formula & symmetry & theory & magnetization M [μ_B/atom] \\
\hline
SrTe3O8 & P4_2/m, tetragonal & r2SCAN+rVV10 & 0.00 \\